DFT results

crystal & case & functional & remark & E$_{vac}$ − E$_{CBM}$ [eV] \\
\hline
Ga2TeS & sheet & GGA-PBEsol & doubtful & 3.88 \\